First-principles data

a (110)-oriented AlFe₂ surface [I4₁/amd] (thickness t = 7.6 Å) was studied in r2SCAN, where its mean distance to the nearest neighbour equals 2.469 Å, its distance between the film's outermost nuclei equals 6.466 Å and its shortest distance between two atoms equals 2.370 Å.

Within r2SCAN+D3(BJ)-ATM, PtPd₃P₂Te₆ [P3̄m1] is found to have a formation energy of -0.2 eV per atom.

Within TM, a sheet of alpha-zirconium nitride chloride (2L) is found to have a hole mass (harmonic mean over directions) of 0.467 m_e.

An aluminum atom occupying a silicon lattice site (AlSi) (next to 1 Ir, 7 Nb and 1 Si) in IrNb₂Si₂ [C2/m] (site fraction 1/12) was studied in PET-OMAD-S (machine-learned potential), where its substitution energy equals 0.9 eV.

A neutral sulfur antisite on the selenium site (SSe) (site 2 of 3) in Zn₇SSe₆ [Imm2] (28 atoms per supercell, pure elements as reference) was studied in LDA (remark: doubtful: it includes the strain energy of another functional's geometry), where its formation energy equals -0.3 eV.

Within TM, a nitrogen atom occupying an oxygen lattice site (NO) in TaLaBa₂O₆ [R3̄] (site fraction 1/18) (remark: doubtful) is found to have a calculated widest gap near the Fermi level of 1.790 eV.

Cu₂Ba₂O₃ [C2/m] was studied in MACE-MPA-0 (machine-learned potential), where its formation energy equals -1.8 eV per atom.

Al₂ScN₃ [I4̄m2] was studied in r2SCAN, where its lattice constant a equals 3.201 Å and its lattice constant c equals 13.69 Å.

Within PBEsol, In substituting for Zn in Zn2MnPN4 [Fmm2] (1 in 8) (remark: doubtful) is found to have a net spin moment of the cell of 0.000 μB and a largest spin moment on one atom of 3.396 μB.

a (010)-oriented BiInTe surface [Pnma] (thickness t = 8.9 Å) was studied in vdW-DF3-opt2, where its electron affinity equals 4.4 eV.

Zn₃CdS₂Te₂ [Cm] was studied in PBE0, where its calculated widest gap near the Fermi level equals 1.590 eV and its calculated gap between filled and empty levels equals 1.590 eV.

CoSc₂Si₂ [C2/m] was studied in MS-B86bl, where its density of states within about 0.2 eV of the Fermi level equals 0.682 states/eV per atom.

A neutral vacancy on the cesium sublattice (VCs) (next to 3 Br and 3 Cl) in Cs₃ClBr₂ [P3̄m1] (24-site supercell) was studied in SOGGA, where its net spin moment of the cell equals 0.999 μB and its largest spin moment on one atom equals 0.118 μB.

Within HSE12s+SOC, a (100) film of PtTe₅ (around 10 Å in thickness) is found to have a calculated band gap of 0.0 eV.

eta-TiNi3 [P63/mmc] was studied in LDA (VWN), where its density of states within about 0.4 eV of the Fermi level equals 0.304 states/eV per atom.

Within SOGGA, a (100)-oriented AgPdF₄ surface [C2/m] (thickness t = 7.1 Å) (remark: doubtful) is found to have a work function of 6.4 eV.

Within r2SCAN, L12 InAg₃ is found to have a density of states within about 0.4 eV of the Fermi level of 0.286 states/eV per atom.

Within BEEF-vdW, a (0001)-oriented Au₂Co₃Ta₂ surface [R3̄m] (thickness t = 6.6 Å) is found to have a surface energy of 1.1 J/m².

A gallium atom occupying an aluminum lattice site (GaAl) (12-fold site) in Al₈Fe₄Hf [I4/mmm] (site fraction 1/32) was studied in PBEsol, where its lattice constant a equals 8.491 Å, its lattice constant c equals 4.919 Å, its mean distance from the doped site to its 12 nearest neighbours equals 2.679 Å and its change in volume per atom equals -0.049 %.

A neutral vacancy on the arsenic sublattice (VAs) (site 3 of 5) in AlGa₅PAs₅ [Cm] (36-site supercell) was studied in HSE06, where its calculated widest gap near the Fermi level equals 0.893 eV and its calculated gap between filled and empty levels equals 0.000 eV.

Within HISS, the (110) surface of TaNbCrFe [P4mm] (8.6 Å film) is found to have a magnetic moment of 0.6 μB per atom.

Within HSE06, ZnIr₃La₂Ge₄ [C222] is found to have a density of states within about 0.4 eV of the Fermi level of 0.461 states/eV per atom.

Within PBEsol, a (101̄1)-oriented Zn₂CaSb₂ surface [P3̄m1] (thickness t = 10.2 Å) is found to have a surface energy of 0.4 J/m².

The (001) surface of PbO2 [Pnma] (5.6 Å film) was studied in PBEsol, where its surface energy equals 1.3 J/m².